Computed values

formula, functional, result
Fm-3m LiF(100) on Fd-3m CoCr2O4(100), r2SCAN+rVV10 with HSE06 band edges, ΔEv (LiF relative to CoCr₂O₄) -3.18 eV; ΔEc (LiF relative to CoCr₂O₄) 4.81 eV
F-43m InSb(110) on R-3m RbLaO2(10-14), r2SCAN+rVV10 with HSE06 band edges, ΔEv (InSb relative to RbLaO₂) 1.94 eV; ΔEc (InSb relative to RbLaO₂) -2.71 eV
SnO₂(100)/rhombohedral Al₂O₃(0001) heterostructure, r2SCAN+rVV10 with HSE06 band edges, ΔEv (SnO₂ relative to Al₂O₃) -1.44 eV; ΔEc (SnO₂ relative to Al₂O₃) -6.78 eV
monoclinic HfZrO₄(001) [ferroelectric hafnia (100)]/ScAlN₂(010) [wurtzite (10-10)] heterostructure, r2SCAN+rVV10 with HSE06 band edges, ΔEv (HfZrO₄ relative to ScAlN₂) -2.32 eV; ΔEc (HfZrO₄ relative to ScAlN₂) -0.809 eV
HfSiO₄(110)/TeO₂(101) heterostructure, r2SCAN+rVV10 with HSE06 band edges, ΔEv (HfSiO₄ relative to TeO₂) -1.66 eV; ΔEc (HfSiO₄ relative to TeO₂) 1.50 eV
SrTiO₃(110)/La₂Zr₂O₇(110) heterostructure, r2SCAN+rVV10 with HSE06 band edges, ΔEv (SrTiO₃ relative to La₂Zr₂O₇) 0.0277 eV; ΔEc (SrTiO₃ relative to La₂Zr₂O₇) -2.18 eV
"CuBr(110)/AlInP₂(112) [zincblende (110)] heterostructure, fit 2", r2SCAN+rVV10 with HSE06 band edges, ΔEv (CuBr relative to AlInP₂) -0.0891 eV; ΔEc (CuBr relative to AlInP₂) -0.0888 eV
"Fm-3m MgO(100) on Pbcn Rh2S3(001), fit 2", r2SCAN+rVV10 with HSE06 band edges, ΔEv (MgO relative to Rh₂S₃) -0.612 eV; ΔEc (MgO relative to Rh₂S₃) 4.94 eV
Fm-3m CaF2(110) on P-43m Cu3NbS4(110), r2SCAN+rVV10 with HSE06 band edges, ΔEv (CaF₂ relative to Cu₃NbS₄) -4.27 eV; ΔEc (CaF₂ relative to Cu₃NbS₄) 2.64 eV
"LiI(100)/SrP(101̄0) heterostructure, fit 2", r2SCAN+rVV10 with HSE06 band edges, ΔEv (LiI relative to SrP) -2.30 eV; ΔEc (LiI relative to SrP) 1.53 eV
"4H SiC(0001)B/AlN(0001)A heterostructure, fit 3", r2SCAN+rVV10 with HSE06 band edges, ΔEv (SiC relative to AlN) 1.06 eV; ΔEc (SiC relative to AlN) -1.44 eV
NaCl(100)/orthorhombic CsPbBr₃(010) heterostructure, r2SCAN+rVV10 with HSE06 band edges, ΔEv (NaCl relative to CsPbBr₃) -2.13 eV; ΔEc (NaCl relative to CsPbBr₃) 2.89 eV
Fm-3m SrTe(100) on Pm-3m BaZrO3(100), r2SCAN+rVV10 with HSE06 band edges, ΔEv (SrTe relative to BaZrO₃) 2.84 eV; ΔEc (SrTe relative to BaZrO₃) 0.355 eV
"CsICl₂(0001)/hexagonal MoTe₂(0001) heterostructure, fit 2", r2SCAN+rVV10 with HSE06 band edges, ΔEv (CsICl₂ relative to MoTe₂) -1.33 eV; ΔEc (CsICl₂ relative to MoTe₂) 0.672 eV
"tetragonal ZrO₂(001)/tetragonal HfO₂(001) heterostructure, fit 2", r2SCAN+rVV10 with HSE06 band edges, ΔEv (ZrO₂ relative to HfO₂) 0.0542 eV; ΔEc (ZrO₂ relative to HfO₂) -0.558 eV
Cc BiScO3(010) on P4mm BaTiO3(110), r2SCAN+rVV10 with HSE06 band edges, ΔEv (BiScO₃ relative to BaTiO₃) 0.0851 eV; ΔEc (BiScO₃ relative to BaTiO₃) 0.387 eV
LiF(100)/Sr₂Ta₂O₇(010) heterostructure, r2SCAN+rVV10 with HSE06 band edges, ΔEv (LiF relative to Sr₂Ta₂O₇) -2.31 eV; ΔEc (LiF relative to Sr₂Ta₂O₇) 5.18 eV
CuBSe₂(101)/AlGaN₂(100) [wurtzite (11-20)] heterostructure, r2SCAN+rVV10 with HSE06 band edges, ΔEv (CuBSe₂ relative to AlGaN₂) 2.03 eV; ΔEc (CuBSe₂ relative to AlGaN₂) -0.0147 eV
CdCl₂(0001)/YOF(0001) heterostructure, r2SCAN+rVV10 with HSE06 band edges, ΔEv (CdCl₂ relative to YOF) -1.71 eV; ΔEc (CdCl₂ relative to YOF) -3.51 eV
R-3c AlF3(01-12) on R-3c Al2O3(01-12), r2SCAN+rVV10 with HSE06 band edges, ΔEv (AlF₃ relative to Al₂O₃) -2.10 eV; ΔEc (AlF₃ relative to Al₂O₃) 0.453 eV
LaFeO₃(100)/rhombohedral BaTiO₃(112̄0) heterostructure, r2SCAN+rVV10 with HSE06 band edges, ΔEv (LaFeO₃ relative to BaTiO₃) 0.796 eV; ΔEc (LaFeO₃ relative to BaTiO₃) 0.787 eV
Li₂S(110)/BaSrTi₂O₆(100) [perovskite (110)] heterostructure, r2SCAN+rVV10 with HSE06 band edges, ΔEv (Li₂S relative to BaSrTi₂O₆) 1.93 eV; ΔEc (Li₂S relative to BaSrTi₂O₆) 2.95 eV
AlGaAs₂(112) [zincblende (110)]/AlGaN₂(100) [wurtzite (11-20)] heterostructure, r2SCAN+rVV10 with HSE06 band edges, ΔEv (AlGaAs₂ relative to AlGaN₂) 1.77 eV; ΔEc (AlGaAs₂ relative to AlGaN₂) -0.868 eV
MgF₂(100)/KLuS₂(101̄1) heterostructure, r2SCAN+rVV10 with HSE06 band edges, ΔEv (MgF₂ relative to KLuS₂) -5.72 eV; ΔEc (MgF₂ relative to KLuS₂) 0.625 eV
Fm-3m NaBr(100) on P63/mmc BN(0001), r2SCAN+rVV10 with HSE06 band edges, ΔEv (NaBr relative to BN) -0.0545 eV; ΔEc (NaBr relative to BN) -0.234 eV
tetragonal BaTiO₃(100)/Rb₂HgO₂(001) heterostructure, r2SCAN+rVV10 with HSE06 band edges, ΔEv (BaTiO₃ relative to Rb₂HgO₂) 0.944 eV; ΔEc (BaTiO₃ relative to Rb₂HgO₂) 0.836 eV
SnTe(100)/CaTe(100) heterostructure, r2SCAN+rVV10 with HSE06 band edges, ΔEv (SnTe relative to CaTe) 1.11 eV; ΔEc (SnTe relative to CaTe) -0.660 eV
YFeO₃(100)/cubic ZnS(110) heterostructure, r2SCAN+rVV10 with HSE06 band edges, ΔEv (YFeO₃ relative to ZnS) -1.33 eV; ΔEc (YFeO₃ relative to ZnS) -1.11 eV
SrSnO₃(001)/BiFeO₃(112̄0) heterostructure, r2SCAN+rVV10 with HSE06 band edges, ΔEv (SrSnO₃ relative to BiFeO₃) -1.01 eV; ΔEc (SrSnO₃ relative to BiFeO₃) -0.817 eV
Li₂Te(110)/HgCdTe₂(100) [zincblende (110)] heterostructure, r2SCAN+rVV10 with HSE06 band edges, ΔEv (Li₂Te relative to HgCdTe₂) -0.657 eV; ΔEc (Li₂Te relative to HgCdTe₂) 1.83 eV
SrBi₂O₄(100)/SrS₂(112) heterostructure, r2SCAN+rVV10 with HSE06 band edges, ΔEv (SrBi₂O₄ relative to SrS₂) -1.59 eV; ΔEc (SrBi₂O₄ relative to SrS₂) -0.428 eV
AgCoO₂(0001)/hexagonal BN(0001) heterostructure, r2SCAN+rVV10 with HSE06 band edges, ΔEv (AgCoO₂ relative to BN) 2.83 eV; ΔEc (AgCoO₂ relative to BN) 0.113 eV